second transition state in the aqueous cleavage of the Ge-H bond of GeH2(SiH3)-H (a cluster model of SiGe) by OH⁻ with N(CH3)4⁺, 3 further explicit waters, etchant at 1 mol/L, its parts already together, direct path with no adduct; at this point: H transfer by ωB97M-V/SMD//B3LYP-D4 → partial charge on the central Ge from IAO population analysis 0.63 e, IAO-derived partial atomic charge on the H being displaced -0.52 e